Simulation summary

Task: estimate the PET-OMAD-S (machine-learned potential) result for rhombohedral In4 N8 Sc3 Y1 (R3m).
Answer: elastic stiffness coefficient c$_{44}$ 101.4 GPa and Poisson's ratio (Voigt–Reuss–Hill average) 0.242

Task: estimate the BEEF-vdW result for Ba6Pt2Au (P-31m) (remark: doubtful: it includes the strain energy of another functional's geometry).
Answer: formation energy per atom -0.66 eV atom⁻¹